Computed values

Crystal	Symmetry	Case	Method	Remark	Result
gas-phase dissociative ionization e⁻ + GeHMe → GeH⁺ + CH3 + 2 e⁻	-	-	PBE0-D3(BJ)//ωB97X-D3(BJ)	not checked against measurements	thermochemical threshold energy at 0 K 10.49 eV
gas-phase dissociation Mg(OMe)2⁻ → Mg(OMe) + OCH3⁻	-	-	ωB97M-V//ωB97X-D3(BJ)	not checked against measurements	dissociation energy at 0 K 2.82 eV
the reaction Ni(CH3CH(CH3)NC(CH3)NC(CH3)CH3)* → Ni* + CH3CH(CH3)NC(CH3)NC(CH3)CH3* on Ni-terminated δ-Ni2Si(100) (axes b < a < c)	-	-	RPBE//rev-vdW-DF2	this method puts whole depositions too far uphill	reaction energy (each species adsorbed separately) 0.13 eV
acid–base equilibrium [Co(OH)(H$_{2}$O)$_{5}$]²⁺ ⇌ H⁺ + [Co(OH)$_{2}$(H$_{2}$O)$_{4}$]⁺ in aqueous medium	-	-	LC-ωPBE-D3(BJ)/SMD//B3LYP-D4 with no outer waters and a literature proton hydration energy	the same calculation in ωB97M-V/SMD missed its lab check; the method's mean absolute error on like measurements is 4.1 log units	pKa at 25 °C 1.5
alpha-NbO2	I41/a	H on O's site, on the 16f site with 3 Nb neighbours at a mean 2.04 Å	DD-RSH-CAM	a lower state may be missing; a further charge may be stable; this method missed its lab check	highest stable charge 1 e; lowest stable charge -1 e
reaction Ni(CH2CHCH2)(Cp)* → Ni(Cp)* + CH2CHCH2* on Ni(111)	-	-	harmonic transition-state theory on rev-vdW-DF2	this method missed its lab check on barriers; the path may rise further; only an estimate, as no saddle converged	log10 of the forward rate constant in s⁻¹ (200 °C) 5.6; log10 of the forward rate constant in s⁻¹ (300 °C) 6.7; log10 of the forward rate constant in s⁻¹ (400 °C) 7.5; log10 of the backward rate constant in s⁻¹ (300 °C, per site at unit coverages) -6.5; log10 of the reaction probability per collision from the gas (300 °C) -0.8
adsorbate-free Cu(111)	-	reaction W(CO)6 → W(CO)5* + CO* (dissociative adsorption), A = 0.88 nm² per surface cell	transition-state theory on rev-vdW-DF2//r2SCAN+rVV10	r2SCAN+rVV10 missed its lab check on barriers; a barrierless path may exist	log10 of the rate of crossing the barrier in s⁻¹ (from the gas at 1 Torr, per free site, 100 °C) -1.6; log10 of the rate of crossing the barrier in s⁻¹ (from the gas at 1 Torr, per free site, 200 °C) -1.3; log10 of the rate of crossing the barrier in s⁻¹ (from the gas at 1 Torr, per free site, 300 °C) -1.0; log10 of the rate of crossing the barrier in s⁻¹ (from the gas at 1 Torr, per free site, 400 °C) -0.8
ZrO$_{2}$ (polar orthorhombic Pca2₁) doped with In on 12.5% of the cation sublattice and charge-balanced by vacancies on 3.12% of O sites	-	fully relaxed, single Zr$_{28}$In$_{4}$O$_{62}$ SQS	r2SCAN+rVV10	-	density 6.086 g/cm³; effective polar phonon frequency 289 cm-1
amorphous In-Ga-Zn-O (In:Ga:Zn = 5:1:6)	-	O atom (neighbours Zn at 1.95 Å (which has 4 O), Zn at 1.98 Å (4 O), Zn at 1.99 Å (3 O), Zn at 2.00 Å (4 O); 2.34 Å from the defect) at an O vacancy (charge 0; the missing O was bonded to 1 In and 3 Zn; nearest metals In at 1.5 Å, Zn at 1.8 Å, Zn at 1.9 Å, Zn at 2.6 Å and Zn at 3.0 Å), 1 eV smearing, energy calibration from the experimental ZnO peak position	LAK with a full core hole on r2SCAN geometries	not checked against measurements; a learned potential made the glass	peak cross-section of the O K-edge absorption (1st of 2 peaks) 1.16 Mb; peak cross-section of the O K-edge absorption (2nd of 2 peaks) 0.42 Mb
an O vacancy with added 2 H near the interface of amorphous Al2O3 on β-Ga2O3(-201)	-	1.1 Å into the β-Ga2O3 from interface 1	HSE06	one site in one model; not checked against measurements	binding energy (positive if bound) relative to 2 free H atoms (charge +2 before and after) 5.86 eV; binding energy (positive if bound) relative to 2 free H atoms (Fermi level at the CBM of β-Ga2O3) 2.23 eV
reaction Ir(MeCp)* → Ir* + (MeCp)* on Ir(111)	-	-	r2SCAN+rVV10//rev-vdW-DF2	the same calculation in rev-vdW-DF2 missed its lab check; DFT didn't follow the whole path	activation barrier from the adsorbed reactant 1.30 eV
beta-Si$_{3}$N$_{4}$	-	C-C pair ($\mathrm{C_{Si}}$–$\mathrm{C_{N}}$), charge +1, C1 symmetry, local vibrational mode: the 3rd highest of 4, in a phonon gap	r2SCAN	the structure may be metastable in r2SCAN; less sure, as it changed much in a smaller cell; may lie within the host's longitudinal optical band	share of the mode's kinetic energy (on the defect's C nearest to N) 0.29; share of the mode's kinetic energy (on an N 1.54 Å from the defect's C, the higher in share of 2 such) 0.23; share of the mode's kinetic energy (on an N 1.54 Å from the defect's C, the lower in share of 2 such) 0.12; share of the mode's kinetic energy (on an N 1.49 Å from the defect's C) 0.05; share of the mode's kinetic energy (on the defect's C nearest to C) 0.03; share of the mode's kinetic energy (on an N 1.84 Å from the defect's C) 0.03